Calculated properties

germanium (space group No. 227), substitutional Ni on the Ge site at the Lomer dislocation core, Burgers vector 1/2⟨110⟩, line along ⟨110⟩, glide plane (001), core structure: 5/7 ring, one defect per 16.1 Å of line by r²SCAN (remark: the crystal between the cell's cores is strongly sheared) → distance from Ni to its nearest atom (in the bulk, charge 0) 2.30 Å, Löwdin charge of Ni (in the bulk, charge 0) 0.63 e, Hirshfeld moment of Ni (in the bulk, charge 0) 0.79 μB, relaxation volume (in the bulk, charge 0) -7.8 Å³
tantalum metal (space group No. 229), Ta-site Ni impurity at the edge dislocation (b = 1/2⟨111⟩), b = 1/2⟨111⟩, line direction ⟨112⟩, slip plane (110), defect spacing of 8.0 Å along the line by GGA-PBEsol → distance from Ni to its nearest atom (in the bulk) 2.79 Å, Löwdin charge of Ni (in the bulk) 0.50 e